compound & symmetry & case & functional & theoretical electronic band gap [eV] \\
\hline
Y$_2$Au$_2$Pb & - & slab cut parallel to the (100) plane, ca. 8 Å thick, outermost gold exchanged for copper & HSE06 & 0.0 \\
(1 0 0)-oriented monoclinic NiNbO$_4$ surface & C2/m, #12 & slab thickness = 11.4 Å & HSE06 & 0.0 \\
tetragonal ZrIrPtZn & I$\bar{4}$m2, #119 & - & MGGAC & 0.0 \\
triclinic K$_3$ScH$_5$F & P1, #1 & - & evGW0@PBEsol & 6.7 \\
(1 1 0)-oriented tetragonal Pt$_2$Ni$_3$ surface & I4/mmm, #139 & slab thickness = 5.7 Å & HSE06 & 0.0 \\
rhombohedral Ba$_2$NiGe & R3m, #160 & - & rev-vdW-DF2 & 0.0 \\
tetragonal Sn$_4$GeTe$_5$ & I4, #79 & - & r²SCAN & 0.6 \\
(1 0 0)-oriented tetragonal LaCuAuGe$_2$ surface & I$\bar{4}$m2, #119 & slab thickness = 10.7 Å & PBEsol & 0.0 \\
CaMg5La4 & P4/mmm & (101) surface, 15.4 Å film & PBEsol & 0.0 \\
LiTlCl4 & C2/m & sheet, 3 layers & HSE06+D3 & 3.5 \\
NbFeSe2 & P21/c & - & HSE06+D3(BJ) & 0.0 \\
(1 1 0)-oriented cubic MgAg$_2$Zn surface & Fm$\bar{3}$m, #225 & slab thickness = 9.0 Å & HSE06 & 0.0 \\